DFT results

Calculations on Y4HfRh5 intermetallic [P4/mmm, #123] with vdW-DF3-opt1 yield a theoretical bandgap of 0.0 eV.

Calculations on the (001) face of B19′ NiTi (film thickness 4.6 Å) with HSE yield a theoretical bandgap of 0.0 eV. Experimentally, bulk NiTi (martensite, P21/m) has a band gap of 0 eV (metallic, no gap).

With r²SCAN, we obtain for the (10-10) face of LaPdCd intermetallic [P-62m, #189] (film thickness 6.6 Å) a theoretical bandgap of 0.0 eV.

With HSE, we obtain for the (100) face of yttrium scandium nitride (YSc2N3) [P21/m, #11] (film thickness 11.3 Å) a theoretical bandgap of 0.9 eV.

Calculations on SrPd2InSi [P4/nmm] with HISS yield a theoretical bandgap of 0.0 eV.

With OFR2, we obtain for Hf3Rh2In3 intermetallic [P-62m, #189] a theoretical bandgap of 0.0 eV.

With r2SCAN+D3(BJ), we obtain for the (110) surface of Y5Cu4Ga [P4/mmm] (4.9 Å film) a theoretical bandgap of 0.0 eV.

Calculations on the (110) face of Cu2S2SeSn [Cmc21, #36] (film thickness 5.8 Å) with HSE yield a theoretical bandgap of 1.5 eV.

Calculations on Br2CdI2Pb [C2/m, #12] with PBEsol+D3(BJ) yield a theoretical bandgap of 2.4 eV.

Calculations on Ce2Pt2In intermetallic [P4/mbm, #127] with HSE yield a theoretical bandgap of 0.0 eV.

With BLYP, we obtain for the (110) face of NbMo2 intermetallic [I4/mmm, #139] (film thickness 13.4 Å) a theoretical bandgap of 0.0 eV.

Calculations on the (11-20) face of AsCNbZr [P-3m1, #164] (film thickness 5.0 Å) with HSE yield a theoretical bandgap of 0.0 eV.

Calculations on a (100)-oriented film of W2RuNi intermetallic (thickness ≈ 8 Å, indexed as {110} in the underlying tetragonal cell, Co substituted for the outermost Ni) with r²SCAN yield a theoretical bandgap of 0.0 eV.

Calculations on the (010) surface of CaMg3Zn [P21/m] (8.5 Å film) with OFR2 yield a theoretical bandgap of 0.0 eV.

Calculations on C2N2S4Sc3Y5 [Cm, #8] with HSE yield a theoretical bandgap of 0.0 eV.

With GGA-PBEsol, we obtain for LiCu3 intermetallic [R-3m, #166] a theoretical bandgap of 0.0 eV.